Simulation summary

With DFT-r2SCAN, we obtain for Nb2Co2GeSi [Pmc2_1] (under 4 GPa) a lattice constant a of 3.656 Å, a lattice parameter b of 7.021 Å, a cell length c of 6.226 Å, a ρ of 8.403 g/cm³, an average nearest-neighbor distance ⟨d_NN⟩ of 2.392 Å and a min. Nb–1NN distance of 2.612 Å.
Calculations on MnFe5PtNi [Amm2] with MACE-MPA-0 (machine-learned potential) (remark: without LO-TO splitting) yield a highest phonon wavenumber at q = 0 (without LO–TO splitting) of 259 cm⁻¹.
Calculations on Ba2AgCu4Sb3 [P-4m2] with DFT-r2SCAN (remark: doubtful) yield a density of states N(E) averaged over approximately E_F ± 0.2 eV of 0.272 states/eV per atom.
With DFT-r2SCAN, we obtain for Sc4PbAsTe2 [P2/m] an average nearest-neighbor distance at the 6-coordinate Pb site of 2.870 Å.
Calculations on nickel orthosilicate spinel ([111] axis strained uniaxially by -1.5%) with PET-OMat-S (machine-learned potential) yield a strain energy of 1.797 meV atom⁻¹ and an axial stress under uniaxial loading (tensile positive) of -3.956 GPa.
Calculations on LaGaSbBi [C2221] with PET-MAD-S 1.6 (machine-learned potential) (remark: without LO-TO splitting) yield a highest phonon wavenumber at q = 0 (without LO–TO splitting) of 201 cm⁻¹.
Calculations on PbAl2ZrO6 [R32] with LAK yield an effective mass of electrons of 1.38 mₑ.
Calculations on Nb2W2S7Se [P3m1] (strained +5.4% in shear between [1-100] and [0001]) with r2SCAN+D3(BJ) yield a density of states N(E) averaged over approximately E_F ± 0.4 eV of 0.359 states/eV per atom, a strain energy of 1.784 meV atom⁻¹ and a tangential stress of 0.366 GPa.
With DFT-PBEsol, we obtain for Cs2Rb2KCuP2 [R-3m] a cell volume per atom of 32.7 Å^3/atom.
Calculations on Au9CuAg2 [Cmmm] (under 8 GPa) with HISS yield a theoretical band gap E_g of 0.00 eV.
Calculations on rock salt yttrium monoselenide [Fm-3m] ([001] axis strained uniaxially by +0.8%) with DFT-PBEsol yield a theoretical band gap E_g of 0.00 eV. Experiment gives unstrained YSe (Fm-3m) a band gap of 0 eV (a metal, no gap).
With r2SCAN+rVV10, we obtain for WTe3 [Cmcm] a lattice constant a of 3.564 Å, a lattice parameter b of 13.72 Å, a cell length c of 8.422 Å, a ρ of 9.138 g/cm³, an average nearest-neighbor distance ⟨d_NN⟩ of 2.802 Å and a min. W–1NN distance of 2.760 Å.